We ran r2SCAN on Ti incorporated on the Ni sublattice in orthorhombic Ni2Si (Pnma, #62) (Ni (4c), 1NN: Si, 2.29 Å) and found that its ΔV_rel, 192-site supercell is 7.6 Å³, its nearest defect atom–Si distance is 2.46 angstrom, its off-center displacement of the Ti defect atom is 0.14 angstrom and its Bader charge on the Ti point-defect atom is 1.32 e.